{"compound": "InSb", "system": "film with its surfaces parallel to the (110) planes, about 14 Å thick, with N for the outermost Sb", "method": "LDA", "mean distance to the nearest neighbour [Å]": 2.492, "height between the outermost atoms [Å]": 9.752, "distance from a replaced site to the nearest atom of the rest of the film [Å]": 2.109}
{"compound": "(010)-oriented Ta2O5 surface", "space_group": "Cmmm, #65", "system": "6.5 Å film", "method": "PBEsol", "mean distance to the nearest neighbour [Å]": 1.926, "distance between the film's outermost nuclei [Å]": 4.517, "shortest distance between two atoms [Å]": 1.879}
{"compound": "GdPt3", "system": "(111) film, about 9 Å thick, with Sc for the outermost Gd", "method": "PBEsol", "mean distance to the nearest neighbour [Å]": 2.788, "height between the outermost atoms [Å]": 6.889, "distance from a replaced site to the nearest atom of the rest of the film [Å]": 2.764}
{"compound": "(110)-oriented zinc-blende MgSe surface", "space_group": "F-43m, #216", "system": "10.5 Å film", "method": "r2SCAN", "mean distance to the nearest neighbour [Å]": 2.524, "distance between the film's outermost nuclei [Å]": 8.640, "shortest distance between two atoms [Å]": 2.484}
{"compound": "ordered GaTe0.5Se0.5", "space_group": "P6_3mc, #186", "system": "2D sheet, 3 layers", "method": "r²SCAN+D3(BJ)", "mean distance to the nearest neighbour [Å]": 2.496, "height between the outermost atoms [Å]": 21.39, "mean spacing of the layers [Å]": 8.279}
{"compound": "WTiO4", "space_group": "Cmmm", "system": "(100) surface, 6.7 Å film", "method": "PBE", "mean distance to the nearest neighbour [Å]": 1.894, "distance between the film's outermost nuclei [Å]": 6.414, "shortest distance between two atoms [Å]": 1.803}
{"compound": "(11-20)-oriented Co3Ge2 surface", "space_group": "P-6m2, #187", "system": "7.8 Å film", "method": "PBEsol", "mean distance to the nearest neighbour [Å]": 2.326, "distance between the film's outermost nuclei [Å]": 6.068, "shortest distance between two atoms [Å]": 2.216}
{"compound": "(10-10)-oriented HfSiC2 surface", "space_group": "P6_3mc, #186", "system": "8.8 Å film", "method": "PBE", "mean distance to the nearest neighbour [Å]": 1.945, "distance between the film's outermost nuclei [Å]": 8.030, "shortest distance between two atoms [Å]": 1.778}
{"compound": "(100)-oriented Sc2AlN3 surface", "space_group": "Cmc2_1, #36", "system": "16.0 Å film", "method": "PBEsol", "mean distance to the nearest neighbour [Å]": 1.965, "distance between the film's outermost nuclei [Å]": 14.05, "shortest distance between two atoms [Å]": 1.883}
{"compound": "Al2B2As3Sb", "space_group": "Cm", "system": "(010) surface, 9.3 Å film", "method": "PBEsol", "mean distance to the nearest neighbour [Å]": 2.193, "distance between the film's outermost nuclei [Å]": 8.323, "shortest distance between two atoms [Å]": 2.020}
{"compound": "InAlNSb", "space_group": "P3m1", "system": "(11-20) surface, 5.8 Å film", "method": "PBEsol", "mean distance to the nearest neighbour [Å]": 2.103, "distance between the film's outermost nuclei [Å]": 4.963, "shortest distance between two atoms [Å]": 1.799}
{"compound": "(010)-oriented PtNiSi2 surface", "space_group": "Pmc2_1, #26", "system": "17.3 Å film", "method": "PBEsol", "mean distance to the nearest neighbour [Å]": 2.316, "distance between the film's outermost nuclei [Å]": 16.02, "shortest distance between two atoms [Å]": 2.262}
{"compound": "Hf2ZrSe4Te2", "space_group": "C2/m, #12", "system": "2D sheet, 2 layers", "method": "PBE+D3(BJ)", "mean distance to the nearest neighbour [Å]": 2.710, "height between the outermost atoms [Å]": 9.990, "mean spacing of the layers [Å]": 6.334}
{"compound": "(100)-oriented Mg2Hg surface", "space_group": "Pnma, #62", "system": "9.2 Å film", "method": "PBEsol", "mean distance to the nearest neighbour [Å]": 2.883, "distance between the film's outermost nuclei [Å]": 7.835, "shortest distance between two atoms [Å]": 2.813}
{"compound": "Ti3CN2", "space_group": "Immm", "system": "(001) surface, 4.5 Å film", "method": "PBE", "mean distance to the nearest neighbour [Å]": 2.083, "distance between the film's outermost nuclei [Å]": 2.969, "shortest distance between two atoms [Å]": 2.047}
{"compound": "(010)-oriented orthorhombic V2O5 surface", "space_group": "Pmmn, #59", "system": "11.5 Å film", "method": "PBEsol", "mean distance to the nearest neighbour [Å]": 1.696, "distance between the film's outermost nuclei [Å]": 10.15, "shortest distance between two atoms [Å]": 1.591}
{"compound": "(010)-oriented AuGa surface", "space_group": "Pnma, #62", "system": "3.7 Å film", "method": "PBE", "mean distance to the nearest neighbour [Å]": 2.686, "distance between the film's outermost nuclei [Å]": 3.041, "shortest distance between two atoms [Å]": 2.686}
{"compound": "(010)-oriented Ti2N2O surface", "space_group": "Cc, #9", "system": "5.1 Å film", "method": "r2SCAN", "mean distance to the nearest neighbour [Å]": 1.874, "distance between the film's outermost nuclei [Å]": 4.317, "shortest distance between two atoms [Å]": 1.819}
{"compound": "(11-20)-oriented MnCo surface", "space_group": "P-6m2, #187", "system": "7.3 Å film", "method": "PBEsol", "remark": "doubtful", "mean distance to the nearest neighbour [Å]": 2.328, "distance between the film's outermost nuclei [Å]": 5.917, "shortest distance between two atoms [Å]": 2.314}
{"compound": "BP", "system": "(110) film, about 8 Å thick, with N for the outermost P", "method": "LDA", "mean distance to the nearest neighbour [Å]": 1.729, "height between the outermost atoms [Å]": 5.437, "distance from a replaced site to the nearest atom of the rest of the film [Å]": 1.539}
{"compound": "MgCdZn2S4", "space_group": "P3m1", "system": "(11-20) surface, 7.8 Å film", "method": "PBEsol", "mean distance to the nearest neighbour [Å]": 2.330, "distance between the film's outermost nuclei [Å]": 6.647, "shortest distance between two atoms [Å]": 2.234}
{"compound": "BiSbS3", "space_group": "Cm, #8", "system": "2D sheet, 2 layers", "method": "PBE+D3(BJ)", "mean distance to the nearest neighbour [Å]": 2.570, "height between the outermost atoms [Å]": 15.48, "mean spacing of the layers [Å]": 8.887}
{"compound": "(11-20)-oriented AuCd surface", "space_group": "R-3m, #166", "system": "9.0 Å film", "method": "PBEsol", "mean distance to the nearest neighbour [Å]": 2.788, "distance between the film's outermost nuclei [Å]": 7.684, "shortest distance between two atoms [Å]": 2.746}
{"compound": "NiFe", "system": "film with its surfaces parallel to the (110) planes, about 10 Å thick, with Al for the outermost Fe", "method": "PBEsol", "mean distance to the nearest neighbour [Å]": 2.453, "height between the outermost atoms [Å]": 8.877, "distance from a replaced site to the nearest atom of the rest of the film [Å]": 2.486}
{"compound": "(010)-oriented In2AlPAs2 surface", "space_group": "Cm, #8", "system": "6.2 Å film", "method": "LDA", "mean distance to the nearest neighbour [Å]": 2.442, "distance between the film's outermost nuclei [Å]": 4.734, "shortest distance between two atoms [Å]": 2.310}
{"compound": "(10-10)-oriented K3BrI2 surface", "space_group": "P-3m1, #164", "system": "17.2 Å film", "method": "PBE", "mean distance to the nearest neighbour [Å]": 3.373, "distance between the film's outermost nuclei [Å]": 16.32, "shortest distance between two atoms [Å]": 3.135}
{"compound": "(11-20)-oriented h-WO3 surface", "space_group": "P6/mmm, #191", "system": "8.6 Å film", "method": "PBEsol", "mean distance to the nearest neighbour [Å]": 1.916, "distance between the film's outermost nuclei [Å]": 6.921, "shortest distance between two atoms [Å]": 1.852}
{"compound": "NiP2", "system": "film with its surfaces parallel to the (001) planes, about 14 Å thick, with As for the outermost P", "method": "PBEsol", "mean distance to the nearest neighbour [Å]": 2.199, "height between the outermost atoms [Å]": 12.13, "distance from a replaced site to the nearest atom of the rest of the film [Å]": 2.261}
{"compound": "Sn3Si2CGe4", "space_group": "Imm2", "system": "(100) surface, 4.0 Å film", "method": "PBEsol", "mean distance to the nearest neighbour [Å]": 2.293, "distance between the film's outermost nuclei [Å]": 2.866, "shortest distance between two atoms [Å]": 1.844}
{"compound": "(111)-oriented Ni surface", "space_group": "Fm-3m, #225", "system": "13.8 Å film", "method": "LDA", "mean distance to the nearest neighbour [Å]": 2.411, "distance between the film's outermost nuclei [Å]": 11.82, "shortest distance between two atoms [Å]": 2.403}
{"compound": "(11-20)-oriented MoP surface", "space_group": "P-6m2, #187", "system": "9.6 Å film", "method": "PBEsol", "mean distance to the nearest neighbour [Å]": 2.407, "distance between the film's outermost nuclei [Å]": 8.293, "shortest distance between two atoms [Å]": 2.360}
{"compound": "(11-20)-oriented ZrSiC2 surface", "space_group": "P6_3mc, #186", "system": "6.6 Å film", "method": "PBE", "mean distance to the nearest neighbour [Å]": 1.926, "distance between the film's outermost nuclei [Å]": 5.266, "shortest distance between two atoms [Å]": 1.798}